First-principles data

DFT-LDA predicts that tetragonal ordered Mg0.2Cd0.8Se (I-4) (remark: doubtful: it includes the strain energy of another functional's geometry) has an E_f of -0.66 eV per atom.

DFT (PBEsol) predicts that orthorhombic Hg3S2Se (Pmn21) has an E_f of -0.20 eV per atom.

HSE06 hybrid DFT gives monoclinic Ni5Co3 (P2/m) (remark: doubtful: the cell isn't fully relaxed) an E_f of -0.11 eV per atom.

PBEsol+D3(BJ) gives rhombohedral Si2CGe (R3m) (remark: doubtful: it includes the strain energy of another functional's geometry) an E_f of 0.29 eV per atom.